Calculated properties

Compound, Space group, System, Functional, Remark, Result
oxygen vacancy in amorphous InGaZnO4, -, mean over 3 sites with 2 In + 1 Zn around the O site, HSE, "a learned potential made the glass; not checked against measurements; the RPA puts such levels lower in energy; some of its traps are shallow in r2SCAN, and may ionise in a larger cell", "transition level (0/2+) below Ec 0.16 eV; (+2/0) charge transition level below the conduction band minimum, after any downhill hop in each charge state 0.03 eV"
Cl-covered Ge(110), -, "reaction PH3(g) + Cl* → PH2* + HCl(g) (exchange with a surface group; the two bonds swap partners) at a surface Ge atom, 1.36 nm² cell", HSE06-D3(BJ)//r2SCAN+rVV10, not checked against measurements; includes the strain of a crowded layer, activation barrier relative to the adsorbed state 2.05 eV; ETS − E(separated reactants) 1.88 eV; activation energy of the reverse reaction starting from the adsorbed products 2.08 eV; overall energy barrier including desorption (largest rise from any state to a later one) 2.05 eV
CCCHCO* fragmentation step giving CHCC* + CO* on an Rh(100) slab, -, -, harmonic transition-state theory on optB88-vdW//rev-vdW-DF2, the same calculation in rev-vdW-DF2 missed its lab check on barriers, "log10 of the forward rate constant in s⁻¹ at 200 °C 7.6; log10 of the forward rate constant in s⁻¹ at 300 °C 8.5; log10 of the forward rate constant in s⁻¹ at 400 °C 9.2; log10 of the site-normalized backward rate constant in s⁻¹ at unit coverages, 300 °C 4.2"
magnesia, -, "V_O, charge +2", HSE06 (partly with r2SCAN force constants) + T-matrix, not checked against measurements; the defect's scattering is probably a little low; a charged defect's resonance can depend on the cell's size; a lower structure may have been missed; this charge state may not be the stable one, "lowest resonance frequency of phonon scattering from scattering phase shifts, sharp and broad resonances alike 9.8 THz"
Sb substituting for Si at the coincidence interface of Si-terminated NiSi2(111) with Si-terminated 3C-SiC(111), -, "substituting for Si 2.4 Å from the interface plane, one solute atom per 1.13 nm², matched at 9:13 surface cells, rotated by 13.9°, SiC strained by 2.9% and 2.9%", r²SCAN, "not checked against measurements; an idealized interface, with no sites tried inside the SiC", energy change on moving the solute from a substitutional site in bulk NiSi2 to the segregation site -0.28 eV
monoclinic (P21/c) Hf0.5Zr0.5O2 with Sr on 6.25% of the cation sites and Ta on 12.5% of the cation sites, -, "stress-free, one quasi-random Hf13Zr13Ta4Sr2O64 cell", GGA-PBEsol, not checked against measurements, pseudocubic short-axis length 5.131 Å; intermediate pseudocubic lattice parameter 5.206 Å; largest of the three pseudocubic cell lengths 5.286 Å
RuAl(110) with 4.0 F per nm² on its terrace, -, "etch step *RuF3 + *F → RuF4(g) (the Ru is an adatom, and takes F from the terrace), 1.00 nm² cell", rev-vdW-DF2//r2SCAN+rVV10, not checked against measurements; a structure isn't fully relaxed; its electronic state is in doubt; r2SCAN+rVV10's magnetism here may be an artefact, "ΔE_reaction (product adsorbed, most stable form found) 0.09 eV"
cubic scandia, -, boron substitutional on oxygen, HSE, -, upper limit of the stable charge-state range 5 e; lowest stable charge state -3 e
a-GaZnO (Ga:Zn = 1:5), -, "O atom (neighbours Ga at 1.87 Å (which has 4 O), Zn at 1.96 Å (4 O), Zn at 2.02 Å (3 O), Zn at 2.26 Å (4 O); 2.62 Å from the defect) at an O vacancy (charge 0; the missing O was bonded to 1 Ga and 2 Zn; nearest metals Ga at 1.5 Å, Zn at 1.5 Å, Zn at 1.8 Å, Ga at 3.1 Å and Zn at 3.2 Å), 1 eV broadening, energy scale calibrated to ZnO's measured peak", r2SCAN with a full core hole, not checked against measurements; a learned potential made the glass, "O K-edge XANES peak height (absolute cross section, peak 1 of 2) 1.13 Mb; peak absorption cross section at the oxygen K edge (2nd peak out of 2) 0.52 Mb"
a-InGaZnO (In:Ga:Zn = 4:1:1), -, "O atom (bonded to 4 In; 2.71 Å from the defect) at an O vacancy holding one H (charge -1; as H on metal; the missing O was bonded to 4 In; nearest metals In at 1.8 Å, In at 2.1 Å, In at 2.5 Å, In at 2.5 Å and Ga at 3.4 Å)", r²SCAN, "such values missed their lab check; a learned potential made the glass; it may ionize in a larger cell; metals trap two of the electrons, and in HSE06 such forms are almost never as stable as charge +1; the sign means little, as η is near 1", NQCC C_Q for ¹⁷O -2.49 MHz; EFG asymmetry parameter η 0.92
tantalum metal, "Im-3m, no. 229", "isolated 2.96 nm thick (111) slab, 31 atomic layers", PBEsol on rescaled r2SCAN geometries, functionals differ widely on its moments, "g(EF), electronic density of states per atom at the Fermi level 1.30 states/(eV atom)"
α-quartz silicon dioxide, "P3221, no. 154", "nitrogen substitutional on oxygen next to a zirconium substitutional on silicon, charge +2, spin 1/2, about C1 symmetry, nucleus: O with 2 Si at 1.58 to 1.61 Å, 3.45 Å from the atom with the most spin", PBEsol on HSE06 geometries, -, "isotropic part of the ¹⁷O hyperfine tensor -1.35 MHz; axial component of the ¹⁷O hyperfine tensor, (A∥ − A_iso)/2 -3.78 MHz; e²qQ/h for ¹⁷O -4.86 MHz; atomic spin population (Voronoi partitioning) 0.021 electrons"
β-Ga2O3, C2/m, "vacancy of O next to a vacancy of O, charge +1, spin 1/2, on the O site with 3 Ga at a mean 1.91 Å and the O site with 3 Ga at a mean 1.87 Å, about C1 symmetry, nucleus: Ga with 4 O at 1.83 to 1.91 Å, 5.79 Å from the atom with the most spin", r2SCAN on HSE06 geometries, this charge is never the stable one; the isotropic part lacks core polarization; in a test radical the isotropic part was over 25% off the all-electron value, gallium-69 contact hyperfine constant 43.7 MHz; axial hyperfine coupling constant b of ⁶⁹Ga (with A∥ = a + 2b) 1.58 MHz
a-InGaZnO (In:Ga:Zn = 5:1:6), -, "O atom (neighbours Zn at 1.98 Å (which has 3 O), Zn at 1.99 Å (4 O), Zn at 2.02 Å (4 O), In at 2.30 Å (6 O); 2.33 Å from the defect) at an O vacancy holding one H (charge +1; as H on metal; the missing O was bonded to 4 Zn; nearest metals Zn at 1.9 Å, Zn at 1.9 Å, Zn at 1.9 Å, Zn at 2.2 Å and Ga at 3.4 Å)", r2SCAN ΔSCF, "not checked against measurements; a learned potential made the glass; without the cell's charged background, about 0.2 eV higher per unit of positive charge", oxygen 1s core-level binding energy minus its mean value in the film without defects 0.43 eV
β-Si3N4(0001) with 6.0 NH2 and 6.0 NH per nm², -, "band of the C-H stretch of CH2 bonded to two C (the higher in wavenumber of 2 such; one mode per cell) at the reacting site after the step Ru(chd)(CO)3 → Ru(chd)(CO)2* + CO (chd = 1,3-cyclohexadiene), 1.5 nm² cell", rev-vdW-DF2, the product may have lower forms, average bond length for the stretching mode 1.103 Å
a-InGaZnO (In:Ga:Zn = 2:1:3), -, "Zn atom (bonded to 4 O; 2.91 Å from the defect) at interstitial H (charge -1; as a hydroxyl; nearest metals Zn at 2.3 Å, Zn at 2.4 Å, Ga at 2.7 Å, Zn at 2.9 Å and Ga at 3.0 Å)", LAK on r2SCAN geometries, "such values missed their lab check; a learned potential made the glass; it may ionize in a larger cell; metals trap two of the electrons, and in HSE06 such forms are almost never as stable as charge +1; the sign means little, as η is near 1", C_Q(⁶⁷Zn) -16.4 MHz